DFT results

PET-OMAD-S (machine-learned potential) run on monoclinic AlGaO3 (space group C2/m, monoclinic) finished: K0 = 172 GPa
rVV10 run on barium tin iodide (Ba2SnI6) (space group C2/m, monoclinic) finished: K0 = 16 GPa
DFT (PBEsol) run on nickel copper silicide (NiCu2Si) (space group I-4m2, tetragonal) finished: K0 = 194 GPa
EAM (force field) run on intermetallic AgTaW2Mo4 (space group P4/mmm, tetragonal) finished: K0 = 243 GPa
PET-OMAD-S (machine-learned potential) run on Zn3Hg3Se5Te (space group P3m1, trigonal) finished: K0 = 52 GPa
DFT (PBEsol) run on CoCu8 (space group I4/mmm) finished: K0 = 172 GPa
HISS run on Na2Ga2SSe3 (space group C2, monoclinic) finished: K0 = 35 GPa
PET-OMat-S (machine-learned potential) run on intermetallic Mo3RhAl4 (space group Cmmm, orthorhombic) finished: K0 = 171 GPa
DFT (PBEsol) run on Ta2NbAsP2 (space group Amm2) finished: K0 = 201 GPa
PET-OMAD-S (machine-learned potential) run on Cu4TiTe4 (space group I-42m) finished: K0 = 59 GPa
HISS run on Sr3SSe2 (space group P-3m1, trigonal) finished: K0 = 48 GPa
PET-MAD-S 1.6 (machine-learned potential) run on AlInAsBi (space group Pmm2, orthorhombic) finished: K0 = 50 GPa
DFT (r2SCAN) run on B2 ScAl (space group Pm-3m) finished: K0 = 82 GPa
MACE-MPA-0 (machine-learned potential) run on gold cadmium gallium telluride (AuCdGaTe3) (space group Cm, monoclinic) finished: K0 = 40 GPa
PET-OMAD-S+D3(BJ) (machine-learned potential) run on Li2ZnBr2Cl2 (space group Cmm2) finished: K0 = 20 GPa
SevenNet-l3i5 (machine-learned potential) run on intermetallic MoRh6Ga (space group P4/mmm, tetragonal) finished: K0 = 248 GPa
MACE-MPA-0 (machine-learned potential) run on Sr2TlInBr5Cl (space group P1) finished: K0 = 16 GPa
rVV10 run on GeSnS2Se2 (space group Pm, monoclinic) finished: K0 = 37 GPa
MACE-MPA-0 (machine-learned potential) run on intermetallic Ti6Mn3Tl2In (space group Cmmm, orthorhombic) finished: K0 = 94 GPa
DFT (PBEsol) run on Ag2Ga2STe3 (space group C2) finished: K0 = 52 GPa
EAM (force field) run on intermetallic Zr4PtAg (space group P4/mmm, tetragonal) finished: K0 = 119 GPa
PET-OMat-S (machine-learned potential) run on intermetallic Mg2PtZn3 (space group R-3m, rhombohedral) finished: K0 = 89 GPa
SevenNet-0 (machine-learned potential) run on NaGeO6I (space group P312, trigonal) finished: K0 = 61 GPa
PET-MAD-S 1.6 (machine-learned potential) run on In2B3P4As (space group R3m, rhombohedral) finished: K0 = 94 GPa